| formula | case | method | remark | result |
|---|---|---|---|---|
| cleavage of N2O* into NO* and N* on the (0001) face of ruthenium predosed with 3.1 Me-amd per square nanometre | 1.59 nm² cell, Me-amd: N,N'-dimethylacetamidinate | optB88-vdW//rev-vdW-DF2 | the same calculation in rev-vdW-DF2 missed its lab check on clean surfaces' barriers | barrier height from the adsorbed reactant to the transition state 0.18 eV; energy of the activated complex relative to the reactant in the gas phase -1.03 eV |
| reaction Al(Me-amd)I* → AlI* + Me-amd* on Al-terminated Ni2Al3(10-11) | Me-amd: N,N'-dimethylacetamidinate | rev-vdW-DF2 | this method missed its lab check | barrier height from the adsorbed reactant to the transition state 0.73 eV |
| CH3OH* → CH3* + OH* on the Mo(110) surface with 1.7 PhEt nm⁻² preadsorbed | 1.75 nm² cell, PhEt: ethylbenzene | RPBE//rev-vdW-DF2 | the search may have missed a lower arrangement of the layer; the reactant is unbound in this method, so this means little | barrier height from the adsorbed reactant to the transition state 1.07 eV |
| reaction Cu(iPr-amd)* → Cu(CH3CH(CH2)NC(CH3)NCH(CH3)CH3)* + H* on Al-terminated θ-CuAl2(001) precovered with 2.7 CH3CH(CH2)CH3 per nm² | 1.83 nm² cell, iPr-amd: N,N'-diisopropylacetamidinate | rev-vdW-DF2 | this method missed its lab check on clean surfaces' barriers; the surface itself rearranges; the layer rearranges into a lower form than its reference; counts from the reactant's rearranged layer; the search may have missed a lower arrangement of the layer | barrier height from the adsorbed reactant to the transition state 1.79 eV |
| dissociation of adsorbed Ni(CH2CHCH2)2 into Ni(CH2CHCH2)(CH2CHCH)* and H* on Al-terminated NiAl(100) | - | r²SCAN+rVV10//rev-vdW-DF2 | the same calculation in rev-vdW-DF2 missed its lab check | barrier height from the adsorbed reactant to the transition state 0.74 eV; energy of the activated complex relative to the reactant in the gas phase -3.24 eV |
| the reaction Rh(CH2CHCH2)3* → Rh(CH2CHCH2)2(CH2CHCH)* + H* on Rh(111) precovered with 10.2 O per nm² | 1.57 nm² cell | RPBE//rev-vdW-DF2 | an adsorbed state may be short-lived; the reactant is unbound in this method, so this means little | barrier height from the adsorbed reactant to the transition state 0.96 eV |
| CHCHNH2* dissociation to CHCHNH* + H* on the CoSi2(110) surface exposing both Co and Si | - | rev-vdW-DF2 | this method missed its lab check | barrier height from the adsorbed reactant to the transition state 0.96 eV |
| surface reaction ZnF2_ads → ZnF_ads + F_ads on single-crystal Pt(111) | - | r²SCAN+rVV10//rev-vdW-DF2 | the same calculation in rev-vdW-DF2 missed its lab check | barrier height from the adsorbed reactant to the transition state 0.34 eV; energy of the activated complex relative to the reactant in the gas phase -1.15 eV |
| dissociation of adsorbed CH3CH2I into adsorbed C2H5 and I on the Ir(111) surface precovered with 1.9 MeCp ligands per nm² | slab cell with a surface area of 1.61 nm² | RPBE//rev-vdW-DF2 | further bonds break past the saddle; the reactant is unbound in this method, so this means little | barrier height from the adsorbed reactant to the transition state 0.61 eV |
| dissociation of adsorbed AlH(CH3)2 into adsorbed AlH(CH3) and CH3 on the Al-terminated Al3Ta(110) surface precovered with 17.2 aluminum atoms per nm² | slab cell with a surface area of 1.4 nm² | r²SCAN+rVV10//rev-vdW-DF2 | the same calculation in rev-vdW-DF2 missed its lab check on clean surfaces' barriers; the barrier may be too high, as the path starts above the reactants' lowest state | barrier height from the adsorbed reactant to the transition state 0.36 eV; energy of the activated complex relative to the reactant in the gas phase -0.89 eV; change in transition-state energy from the clean surface, with both energies relative to the gas 0.52 eV |
| RuCl(CO)3* dissociation into RuCl(CO)2* and CO* on the Al/Ru-terminated RuAl(110) surface | - | r²SCAN+rVV10//rev-vdW-DF2 | the same calculation in rev-vdW-DF2 missed its lab check; the slab's lower magnetic state isn't used | barrier height from the adsorbed reactant to the transition state 0.15 eV |
| the reaction MoO2Br2* → MoO2Br* + Br* on Si-terminated Mo5Si3(110) | - | RPBE//rev-vdW-DF2 | the barrier may be too low, as DFT didn't follow the whole path; it probably has a faster way to split | barrier height from the adsorbed reactant to the transition state 0.14 eV; energy of the activated complex relative to the reactant in the gas phase -0.82 eV |
| reaction HfCpCl* → HfCl* + (Cp)* on Si-terminated HfSi(210) (axes b < c < a) | - | rev-vdW-DF2 | this method missed its lab check; a much lower path may exist | barrier height from the adsorbed reactant to the transition state 2.08 eV |
| the reaction Mo(CO)4* → Mo(CO)3* + CO* on Mo/Si-terminated tetragonal MoSi2(110) | - | RPBE//rev-vdW-DF2 | a ligand is bound by another atom than usual; the top lies below the separated reactants or products | barrier height from the adsorbed reactant to the transition state -0.11 eV |
| RuCl2* dissociation to RuCl* + Cl* on the Ru/Si termination of CsCl-type RuSi(110), Si-precovered at 14.4 nm⁻² | slab cell with a surface area of 0.97 nm² | r²SCAN+rVV10//rev-vdW-DF2 | the same calculation in rev-vdW-DF2 missed its lab check on clean surfaces' barriers; the surface itself rearranges; an adsorbed state may be short-lived; the saddle has no imaginary mode on a rigid slab; a lower path, on which other bonds change too, may exist | barrier height from the adsorbed reactant to the transition state 0.59 eV |
| reaction Pt(CH3)3(Cp)* → Pt(CH3)3* + (Cp)* on Si-terminated PtSi(011) (axes b < a < c) precovered with 5.7 I per nm² | slab cell with a surface area of 1.58 nm² | r²SCAN+rVV10//rev-vdW-DF2 | the same calculation in rev-vdW-DF2 missed its lab check on clean surfaces' barriers; the surface itself rearranges; the layer rearranges into a higher form than its reference, and a lower one may exist | barrier height from the adsorbed reactant to the transition state 1.19 eV; energy of the activated complex relative to the reactant in the gas phase 0.67 eV |